Calculated properties

| Formula | System | Theory | Remark | Result |
|---|---|---|---|---|
| amorphous HfO2 with 6.7 OH per nm² | reaction Ta(NMe2)5 → Ta(NMe2)4* + NMe2* (with one of the surface's OH pulled off it and onto the Ta, so that the unit has no bond to the surface; Ta(NMe2)5 = pentakis(dimethylamido)tantalum), 1.19 nm² cell | optB88-vdW//r²SCAN+rVV10 | r2SCAN+rVV10 missed its lab check on barriers; one patch of a glass that a learned potential made | transition-state level, with the zero of energy at the separated reactants -0.36 eV |
| a-SiO2 with a surface OH coverage of 4.1 per nm² | reaction O-H* + Mo(PhEt)2 → O-Mo(PhEt)(PhEt·H)* (Mo(PhEt)2 = bis(ethylbenzene)molybdenum) at a full inhibitor layer of (dimethylamino)trimethylsilane (bound by SiMe3(NMe2) + H* → SiC3H9* + C2H7N; 2.8 per nm²), less one molecule per cell,, 1.45 nm² surface unit cell | optB88-vdW//r²SCAN+rVV10 | not checked against measurements; a spectator ligand has slipped on or left its metal; from a constrained structure, not a true saddle; one patch of a glass that a learned potential made; the slab has a lower form | transition-state level, with the zero of energy at the separated reactants 1.27 eV; ETS − EIS, with the adsorbed state as initial state (IS) 2.44 eV; shift of the transition-state energy by the inhibitor, inhibited less uninhibited surface, each at its best site 1.77 eV |
| clean (0001) surface of ruthenium | reaction Ru(EtCp)(NC4H4) → C11H12NRu* + H* (by C-H scission; Ru(EtCp)(NC4H4) = (ethylcyclopentadienyl)(pyrrolyl)ruthenium) at a full inhibitor layer of butanethiol (bound by BuSH → C4H9S* + ½ H2; 5.7 per nm²), 1.57 nm² surface unit cell | r²SCAN+rVV10 | not checked against measurements; from a constrained structure, not a true saddle; the inhibitors move aside, over an unknown barrier | transition-state level, with the zero of energy at the separated reactants 4.82 eV; ETS − EIS, with the adsorbed state as initial state (IS) 5.33 eV; shift of the transition-state energy by the inhibitor, inhibited less uninhibited surface, each at its best site 8.27 eV |
| clean (110) surface of tungsten | reaction Hf(NEtMe)4 → C12H31HfN4* + H* (by C-H scission; Hf(NEtMe)4 = tetrakis(ethylmethylamido)hafnium) at a full inhibitor layer of (dimethylamino)trimethylsilane (bound by SiMe3(NMe2) → SiC5H14N* + ½ H2; 2.0 per nm²), less one molecule per cell,, 1.48 nm² surface unit cell | rev-vdW-DF2//r²SCAN+rVV10 | not checked against measurements | transition-state level, with the zero of energy at the separated reactants -1.21 eV; ETS − EIS, with the adsorbed state as initial state (IS) 0.44 eV; shift of the transition-state energy by the inhibitor, inhibited less uninhibited surface, each at its best site 1.61 eV; reaction energy before product desorption, relative to the separated reactants -2.74 eV |
| amorphous Al2O3 with 7.2 OH per nm² | reaction [C2H3O2]* + Ru(tmm)(CO)3 → [C2H3O2]Ru(tmm)(CO)2* + CO (Ru(tmm)(CO)3 = tricarbonyl(trimethylenemethane)ruthenium) at a full inhibitor layer of acetic acid (bound by AcOH + OH* → C2H3O2* + H2O; 5.4 per nm²), 1.11 nm² cell | ωB97M-V//r²SCAN+rVV10 | not checked against measurements; an unconfirmed saddle; one patch of a glass that a learned potential made; the reference layer relaxed to a lower form; the slab has a lower form | transition-state level, with the zero of energy at the separated reactants 1.00 eV; ETS − EIS, with the adsorbed state as initial state (IS) 1.60 eV |
| a-Si3N4 with 4.3 NH2/nm² and 4.3 NH/nm² | reaction [C5H9O2]* + MoCl5 → Cl* + [C5H9O2]MoCl4 at a full inhibitor layer of pivalic acid (bound by tBuCOOH + NH2* → C5H9O2* + NH3; 3.4 per nm²), 1.16 nm² surface unit cell | rev-vdW-DF2//r²SCAN+rVV10 | not checked against measurements; from a constrained structure, not a true saddle; its edge-sharing tetrahedra may be unusually reactive; one patch of a glass that a learned potential made; the slab has a lower form | transition-state level, with the zero of energy at the separated reactants 5.12 eV; ETS − EIS, with the adsorbed state as initial state (IS) 5.61 eV |